First-principles data

| crystal | space group | method | result |
|---|---|---|---|
| VNb₃P₄ | Pmm2 | PET-OMat-S (machine-learned potential) | cell volume per atom 15.6 Å^3/atom |
| ordered Hf₀.₇₅Zr₀.₂₅O₂ | Amm2 | GW (G0W0 from PBEsol) | calculated minimum direct band gap 6.183 eV |